First-principles data

* a-SiO2 with an OH site density of 4.1 sites/nm², dicarbonyl(cyclopentadienyl)(ethyl)ruthenium adsorbed, 1.45 nm² of surface per supercell: transition-state theory on r2SCAN+rVV10 (remark: not checked against measurements; one patch of a glass that a learned potential made; the slab has a lower form) activation energy for molecular desorption from the Arrhenius equation at 250 °C 0.96 eV, log10 of the pre-exponential for desorption of the adsorbed molecule without reaction, in s⁻¹, at 250 °C 19.2, log10 of the rate constant for non-dissociative desorption in s⁻¹ at 150 °C 7.8, log10 of the rate constant for non-dissociative desorption in s⁻¹ at 250 °C 10.0, log10 of the rate constant for non-dissociative desorption in s⁻¹ at 350 °C 11.4, log10 of the rate constant for non-dissociative desorption in s⁻¹ at 450 °C 12.5
* amorphous Si3N4 with 4.3 NH2 and 4.3 NH per nm², carrying the product of N-H* + Ru(EtCp)2 → N-Ru(EtCp)* + EtCpH, H2 adsorbed, 1.16 nm² of surface per supercell: transition-state theory on optB88-vdW//r2SCAN+rVV10 (remark: not checked against measurements; one patch of a glass that a learned potential made; the precursor's own reaction is doubtful; the slab has a lower form) activation energy for molecular desorption from the Arrhenius equation at 250 °C 0.02 eV, log10 of the rate constant for non-dissociative desorption in s⁻¹ at 150 °C 12.6, log10 of the rate constant for non-dissociative desorption in s⁻¹ at 250 °C 12.6, log10 of the rate constant for non-dissociative desorption in s⁻¹ at 350 °C 12.7, log10 of the rate constant for non-dissociative desorption in s⁻¹ at 450 °C 12.7